DFT results

- AgLiO [I4/mmm], Vac_Ag[0]: r2SCAN M_tot(with vacancy) − M_tot(pristine) 0.00 Bohr magnetons
- GaRuLu [Pnma]: r2SCAN net magnetization 0.00 μB/atom
- InNi6Sb [P-6m2]: r2SCAN volume 12.5 Å³/atom
- Zn3Rb2O4 [C2/c]: r2SCAN calculated density 5.15 g cm⁻³, signed distance to the hull of all other phases (positive above) -28 meV atom⁻¹, atomization energy per atom 3.48 eV per atom